DFT results

tetragonal Zr₂CN in P4/mmm, No. 123, biaxial ε_∥ = +1.2%, (001) plane by r2SCAN -> electronic density of states near the Fermi level (within about 0.2 eV) 0.241 states/eV per atom, avg. Fermi velocity v_F 8.388 10⁵ m/s
orthorhombic AuTe₂I in Pmma, No. 51 by PBE+D3(BJ) (remark: doubtful) -> electronic density of states near the Fermi level (within about 0.2 eV) 0.110 states/eV per atom
V2NbW2C5 in R-3m, at 10 GPa by PBEsol -> electronic density of states near the Fermi level (within about 0.2 eV) 0.426 states/eV per atom
monoclinic WMo₂ in C2/m, No. 12, biaxial ε_∥ = +1%, (001) plane by PBE -> electronic density of states near the Fermi level (within about 0.2 eV) 0.549 states/eV per atom
B20 CrSi, +1.5% uniaxial strain parallel to [111] by LDA -> electronic density of states near the Fermi level (within about 0.2 eV) 1.064 states/eV per atom
MnRh in Pm-3m, +2% biaxial strain in the (001) plane, other dimensions held by revPBE -> electronic density of states near the Fermi level (within about 0.2 eV) 0.908 states/eV per atom, spin polarisation in the vicinity of the Fermi level 77.03 %, highest spin magnetic moment among all atomic sites 3.517 μ_B, strain energy per atom 12.42 meV/atom, ⟨σ_∥⟩ (tension positive) 6.796 GPa [measured: unstrained MnRh (tetragonal CuAu (L1_0) type, P4/mmm): ordered moment 2.3 μB (for Mn, 77 K, neutron diffraction)]
δ-WN in P-6m2, No. 187 by r2SCAN -> electronic density of states near the Fermi level (within about 0.2 eV) 0.498 states/eV per atom, avg. Fermi velocity v_F 7.199 10⁵ m/s
hexagonal BeSiN₂ in P-6m2, No. 187 by PBE+D3(BJ) -> electronic density of states near the Fermi level (within about 0.2 eV) 0.095 states/eV per atom
rhombohedral ordered Ta₀.₅Nb₀.₅C in R-3m, No. 166, 3 GPa by r2SCAN -> electronic density of states near the Fermi level (within about 0.2 eV) 0.322 states/eV per atom, avg. Fermi velocity v_F 7.902 10⁵ m/s
cubic Hf in Fm-3m, No. 225 by PBE+SOC -> electronic density of states near the Fermi level (within about 0.2 eV) 1.514 states/eV per atom
Heusler LiPd₂Ge by r2SCAN -> electronic density of states near the Fermi level (within about 0.2 eV) 0.418 states/eV per atom, avg. Fermi velocity v_F 7.678 10⁵ m/s, polycrystalline shear modulus in the Voigt-Reuss-Hill approximation 30.25 GPa, aggregate Young's modulus Y (VRH) 84.40 GPa, C11 143.3 GPa, C12 129.8 GPa
monoclinic FeTi₂S₄ in C2/m, No. 12, biaxial ε_∥ = +3%, (001) plane by SCAN (remark: doubtful: the average over energy may be far from the value at the Fermi level itself, and can even change the other way) -> electronic density of states near the Fermi level (within about 0.2 eV) 0.538 states/eV per atom
orthorhombic Pt₅PdGe₂Si in Amm2, No. 38, +1.5% uniaxial strain parallel to [010] by PBEsol -> electronic density of states near the Fermi level (within about 0.2 eV) 0.217 states/eV per atom, strain energy per atom 1.283 meV/atom, σ_uniaxial (tensile > 0) 1.806 GPa
trigonal PtBi₂ in P-3m1, No. 164, initialized in the C2/m phase by PBEsol -> electronic density of states near the Fermi level (within about 0.2 eV) 0.631 states/eV per atom
orthorhombic TiNbO₄ in Cmmm, No. 65, +1.5% shear deformation between [001] and [010] by PBEsol -> electronic density of states near the Fermi level (within about 0.2 eV) 0.569 states/eV per atom, strain energy per atom 0.767 meV/atom, shear stress σ_s 1.483 GPa
trigonal CrMoN₂ in P-3m1, No. 164 by TPSS (remark: doubtful) -> electronic density of states near the Fermi level (within about 0.2 eV) 0.671 states/eV per atom, avg. Fermi velocity v_F 4.396 10⁵ m/s
Ti3TaSi3Ge in Pm by PBEsol -> electronic density of states near the Fermi level (within about 0.2 eV) 0.556 states/eV per atom
Ge2Ga2Te5 in P-3m1, -1.5% biaxial strain in the (0001) plane by PBEsol (remark: doubtful) -> electronic density of states near the Fermi level (within about 0.2 eV) 0.392 states/eV per atom
cubic NiPtCuAl in F-43m, No. 216 by r2SCAN -> electronic density of states near the Fermi level (within about 0.2 eV) 0.483 states/eV per atom, avg. Fermi velocity v_F 6.637 10⁵ m/s
tetragonal MoAl₂ in I4/mmm, No. 139 by LDA -> electronic density of states near the Fermi level (within about 0.2 eV) 0.902 states/eV per atom, avg. Fermi velocity v_F 3.084 10⁵ m/s
Ti2TaNi2PdGe3 in Amm2, -0.75% biaxial strain in the (001) plane by PBEsol (remark: doubtful: the average over energy may be far from the value at the Fermi level itself, and can even change the other way) -> electronic density of states near the Fermi level (within about 0.2 eV) 0.526 states/eV per atom
trigonal TaWSSe₃ in P3m1, No. 156 by r2SCAN -> electronic density of states near the Fermi level (within about 0.2 eV) 0.419 states/eV per atom
NaCl-type LaAs by PBE+D3(BJ) (remark: doubtful) -> electronic density of states near the Fermi level (within about 0.2 eV) 0.104 states/eV per atom
monoclinic ordered Zr₀.₂₅Ti₀.₇₅Si₀.₇₅Ge₀.₂₅ in Pm, No. 6, biaxial ε_∥ = +1.2%, (001) plane by PBEsol -> electronic density of states near the Fermi level (within about 0.2 eV) 0.372 states/eV per atom, strain energy per atom 3.503 meV/atom, ⟨σ_∥⟩ (tension positive) 3.115 GPa
orthorhombic TiZr₂NbSi₄ in Pmmm, No. 47 by r2SCAN -> electronic density of states near the Fermi level (within about 0.2 eV) 0.482 states/eV per atom
Nb6PbGe in P-6m2, on the lattice of V6PbGe by optB86b-vdW -> electronic density of states near the Fermi level (within about 0.2 eV) 0.979 states/eV per atom
ZrTiBr3Cl3 in P31m by r2SCAN+rVV10 -> electronic density of states near the Fermi level (within about 0.2 eV) 0.385 states/eV per atom, spin polarisation in the vicinity of the Fermi level 79.15 %, highest spin magnetic moment among all atomic sites 0.479 μ_B
tetragonal NaGa₄ in I4/mmm, No. 139 by LDA -> electronic density of states near the Fermi level (within about 0.2 eV) 0.192 states/eV per atom
trigonal Y₂NbTe₂S in P-3m1, No. 164 by revPBE -> electronic density of states near the Fermi level (within about 0.2 eV) 0.780 states/eV per atom
cubic LiAg₂Pb in Fm-3m, No. 225, fixed LiAg₂Sn cell by PBEsol+D3(BJ) -> electronic density of states near the Fermi level (within about 0.2 eV) 0.239 states/eV per atom, avg. Fermi velocity v_F 10.65 10⁵ m/s
monoclinic TaWMo₂ in P2/m, No. 10, biaxial ε_∥ = +2%, (001) plane by r2SCAN -> electronic density of states near the Fermi level (within about 0.2 eV) 0.400 states/eV per atom, avg. Fermi velocity v_F 7.315 10⁵ m/s, ⟨σ_∥⟩ (tension positive) 7.911 GPa
α-Sn by LDA -> electronic density of states near the Fermi level (within about 0.2 eV) 0.029 states/eV per atom, polycrystalline shear modulus in the Voigt-Reuss-Hill approximation 27.53 GPa, aggregate Young's modulus Y (VRH) 68.77 GPa, C11 72.20 GPa, C12 32.48 GPa, C44 34.25 GPa [measured: C11 69 GPa (gray tin, 300 K), C12 29.3 GPa (semiconducting form), C44 36.2 GPa (gray tin); Sn (I41/amd): shear modulus 19 GPa (single crystal); Sn (β (tetragonal), I41/amd): Young's modulus 44 GPa]